Calculated properties

Na3LuTiO5 in C2, monoclinic / HSE06 / formation energy: -2.61 eV/atom
NaBeBO3 in P63/m, hexagonal / r²SCAN / formation energy: -2.60 eV/atom
Cs2LiBiO4 in Cmc21 / r²SCAN / formation energy: -1.46 eV/atom
Ru4CuGa3 in Im-3m / PBE / formation energy: -0.12 eV/atom
NaBaRhH4 in P4/nmm, tetragonal / r²SCAN / formation energy: -0.48 eV/atom
Hg6(B3O6)(BO3) in R3, rhombohedral / r²SCAN / formation energy: -1.47 eV/atom
BaMg3TiN4 in I41/a, tetragonal / r²SCAN / formation energy: -1.23 eV/atom
LaAuSb2 in P4/nmm, tetragonal / r2SCAN+rVV10 / formation energy: -0.87 eV/atom
KScO2 in R-3m, rhombohedral / r2SCAN+rVV10 / formation energy: -3.09 eV/atom
olivine-type LiMgAsO4 / HSE06 / formation energy: -2.07 eV/atom
HfH3 in Pm-3n / r²SCAN / formation energy: -0.32 eV/atom
NaAcS2 in P3m1, trigonal / r²SCAN / formation energy: -2.07 eV/atom
half-Heusler YPdSb / r²SCAN / formation energy: -1.24 eV/atom
half-Heusler MgAuSn / PBEsol / formation energy: -0.47 eV/atom
CaSiN2 in P41212 / r²SCAN / formation energy: -1.42 eV/atom
In2P2S6 in R3, rhombohedral / r2SCAN+rVV10 / formation energy: -0.41 eV/atom